First-principles data

When Bi$_3$La$_2$Ca (Immm) is calculated with r2SCAN+rVV10, the R at λ = 450 nm is 34 %, the R at λ = 550 nm is 32 %, the R at λ = 633 nm is 31 % and the R at λ = 650 nm is 31 %.
We ran DFT-r2SCAN on Ir$_3$Ce$_2$Si$_5$ (Ibam) and found that its Ce 5d contribution to N(E$_F$) in states per eV per Ce atom is 0.29, its Ce 4f contribution to N(E$_F$) in states per eV per Ce atom is 1.72, its Ir 5d contribution to N(E$_F$) in states per eV per Ir atom is 0.21 and its Si 3p contribution to N(E$_F$) in states per eV per Si atom is 0.15.
We ran r2SCAN+U on Co$_3$(PO$_4$)$_2$·H$_2$O (P2$_1$/c) and found that its elastic constant C$_{11}$ is 136 GPa, its elastic constant C$_{12}$ is 53.4 GPa, its elastic constant C$_{13}$ is 56.7 GPa, its elastic constant C$_{22}$ is 104 GPa, its elastic constant C$_{23}$ is 54.2 GPa and its elastic constant C$_{33}$ is 95.6 GPa.
We ran DFT-r2SCAN on tin-119 Mössbauer spectra of SnPtY$_2$ (P2$_1$/m) and found that its isomer shift at Sn nuclei (CaSnO$_3$ or SnO$_2$ standard) is 1.82 mm/s, its Sn quadrupole splitting is 0.45 mm/s, its electric field gradient (EFG) V$_{zz}$ at tin nuclei is -5.09 ×10²¹ V/m² and its asymmetry parameter of the electric field gradient at Sn is 0.67.
When Zn$_2$Cu$_{15}$Ca$_2$ (R-3m) is calculated with DFT-r2SCAN, the interband imaginary permittivity ε″ at 0.5 eV is 121, the interband imaginary permittivity ε″ at 0.75 eV is 71, the interband imaginary permittivity ε″ at 1 eV is 28, the interband imaginary permittivity ε″ at 1.25 eV is 16, the interband imaginary permittivity ε″ at 1.5 eV is 10 and the interband imaginary permittivity ε″ at 2 eV is 8.6.
When CuRh$_3$Sr$_2$As$_4$ (P-4m2) is calculated with DFT-r2SCAN, the density of states at the Fermi level is 0.54 per eV per atom.
When PuLaH$_2$I$_4$ (P-6m2) is calculated with r2SCAN+rVV10, the distance between the nearest lanthanum and hydrogen atoms is 2.39 angstrom, the distance between the nearest plutonium and hydrogen atoms is 2.39 angstrom, the distance between the nearest plutonium and iodine atoms is 3.20 angstrom and the distance between the nearest lanthanum and iodine atoms is 3.26 angstrom.
We ran DFT-r2SCAN on RbCO (I4/mmm) and found that its convex hull distance ΔE$_{hull}$ is 353 meV/atom, its cohesive energy E$_c$ is 4.65 eV/atom and its density is 3.41 g/cm^3.
We ran r2SCAN+rVV10 on BaAuSb (P-6m2) and found that its electronic density of states N(E$_F$) with SO coupling is 0.12 per eV per atom.
We ran DFT-r2SCAN on AlAgCuMg$_3$Y$_3$ (P-6) and found that its mean atoms-in-molecules (AIM) basin volume for Y is 18.6 Å³, its mean atoms-in-molecules (AIM) basin volume for Mg is 9.3 Å³, its mean atoms-in-molecules (AIM) basin volume for Cu is 41.3 Å³, its mean atoms-in-molecules (AIM) basin volume for Ag is 39.3 Å³ and its mean atoms-in-molecules (AIM) basin volume for Al is 41.6 Å³.
We ran DFT-r2SCAN on EuCa$_2$NaF$_8$ (I4/mmm) and found that its ΔH$_f$ is -3.96 eV/atom.
We ran DFT-r2SCAN on Co$_3$FeSb$_{12}$ (R-3) and found that its size of the spin moment per iron atom with spin-orbit interaction included is 1.45 Bohr magnetons.
We ran DFT-r2SCAN on AlLiF$_4$ (P2$_1$/c) and found that its ΔH$_f$ is -3.64 eV/atom.
We ran r2SCAN+rVV10 on RbGeSbTe$_3$ (P2$_1$/m) and found that its electron band mass is 0.29 m0.
When NiCu (Cmmm) is calculated with DFT-r2SCAN, the 3d-projected electron count per Ni site in the occupied bands is 8.9, the occupied Ni 3d band center relative to the Fermi level is -1.66 eV, the 3d-projected electron count per Cu site in the occupied bands is 9.8 and the occupied Cu 3d band center relative to the Fermi level is -2.88 eV.
We ran DFT-r2SCAN on NbTi (P4/nmm) and found that its ε$_1$ at 633 nm is -5.7 and its ε″(633 nm) is 15.
When AgTlSbBr$_6$ (P-31c) is calculated with r2SCAN+rVV10, the interband imaginary permittivity ε″ at 3 eV is 2.2 and the interband imaginary permittivity ε″ at 5 eV is 5.2.
When MnPt14Ga (Amm2) is calculated with DFT-r2SCAN, the Mn 3d contribution to N(E$_F$) in states per eV per Mn atom is 0.22, the Pt 5d contribution to N(E$_F$) in states per eV per Pt atom is 0.95, the Ga 4s contribution to N(E$_F$) in states per eV per Ga atom is 0.086 and the Ga 4p contribution to N(E$_F$) in states per eV per Ga atom is 0.15.
We ran DFT-r2SCAN on Cu$_2$CoSc$_4$ (Cmmm) and found that its elastic constant C$_{11}$ is 155 GPa, its elastic constant C$_{12}$ is 45.4 GPa, its elastic constant C$_{13}$ is 44.1 GPa, its elastic constant C$_{22}$ is 129 GPa, its elastic constant C$_{23}$ is 65.2 GPa and its elastic constant C$_{33}$ is 131 GPa.
When Ga$_3$Mg$_8$Ge$_2$ (Cmmm) is calculated with DFT-r2SCAN, the mean imaginary part of the interband dielectric function from 800 to 2500 nm is 27.
When AcLaO$_2$Se (I4mm) is calculated with DFT-HSE06, the calculated direct band gap is 3.60 eV, the calculated energy gap including spin-orbit interaction is 3.29 eV and the calculated lowest direct bandgap including spin-orbit interaction is 3.40 eV.
We ran r2SCAN+rVV10 on CdSrRb$_2$I$_6$ (R-3) and found that its magnitude of the I quadrupole coupling constant is 409 MHz and its frequency of the uppermost I NQR line is 123 MHz.
We ran DFT-r2SCAN on Ce2Ac2O7 (Fd-3m) and found that its avg. Bader charge (Ce) is 2.34 e, its avg. Bader charge (Ac) is 2.29 e and its avg. Bader charge (O) is -1.32 e.
When Sr2Ca2Sb2S (I4/mmm) is calculated with r2SCAN+rVV10, the calculated lowest direct bandgap including spin-orbit interaction is 1.26 eV.